amorphous Si₃N₄ (4.3 NH₂ and 4.3 NH per nm²) relative to amorphous SiO₂ (4.1 OH per nm²), initial uptake of methoxo(methyl)bis(methylcyclopentadienyl)hafnium with no inhibitor, precursor at 10 Pa by transition-state theory on r2SCAN+rVV10 (no better than guessing on published processes) (remark: this method missed its lab check on sticking probabilities; first steps on ideal surfaces, not a film's selectivity; one patch of a glass that a learned potential made; the reference surface relaxed to a lower form; the slab has a lower form; this approach missed its lab check on selectivity) => log10 of the ratio of the uptake rate on Si₃N₄ to that on SiO₂ at 150 °C -8.4, log10 of the ratio of the uptake rate on Si₃N₄ to that on SiO₂ at 250 °C -7.8, log10 of the ratio of the uptake rate on Si₃N₄ to that on SiO₂ at 350 °C -6.8